Computed values

Ag<sub>4</sub>Sn (No. 11) / r2SCAN+rVV10 / bulk modulus 101 GPa
Ta5Re3 (P4/mmm) / r2SCAN+rVV10 / volume 16.5 Å³ per atom
Mg2Ni3Si (R-3m) / DFT (r2SCAN) / bulk modulus 140 GPa
NiRh<sub>8</sub> (No. 139) / DFT (r2SCAN) / density 12.13 g/cm³ / energy above competing phases 32 meV/atom / cohesive energy 5.32 eV/atom / states at Fermi level 1.36 per eV per atom
(0 1 0)-oriented NiZr<sub>2</sub>S<sub>4</sub> surface (No. 8), no spin / DFT (r2SCAN) / surface energy 0.94 J/m²
NaNbO<sub>2</sub> (No. 194) / the study of doping limits (r2SCAN, against HSE06's band edges) / n-type doping limit below the conduction-band bottom 0.79 eV / p-type doping limit above the valence-band top -1.51 eV
Ni<sub>5</sub>B<sub>2</sub> (No. 15), interstitial Se / DFT (r2SCAN) / volume that one added Se atom takes up 19.2 Å³ / change of the cell's net moment with one Se atom added 0.00 μB
NiCd<sub>15</sub>Sn<sub>16</sub>As<sub>24</sub>P<sub>8</sub> (No. 1) / r2SCAN+rVV10 / bulk modulus 60 GPa